First-principles data

tetragonal Li₂MnGeSe₄ (space group #121) was studied in DFT (PBEsol), where its elastic constant C44 equals 13.22 GPa, its maximum site-projected spin moment equals 4.196 Bohr magnetons, its Poisson's ratio (Voigt–Reuss–Hill average) equals 0.347, its longitudinal wave speed cL in a polycrystal equals 3.686 km s⁻¹, its aggregate shear-wave velocity VS equals 1.784 km s⁻¹ and its elastic-constant Debye temperature TD equals 209.7 K.
Within GFN1-xTB (tight binding), rhombohedral Pt₆Se (space group #166) is found to have an elastic constant C44 of 17.60 GPa, a Poisson's ratio (Voigt–Reuss–Hill average) of 0.443, a longitudinal wave speed cL in a polycrystal of 3.433 km s⁻¹, an aggregate shear-wave velocity VS of 1.096 km s⁻¹ and an elastic-constant Debye temperature TD of 143.8 K.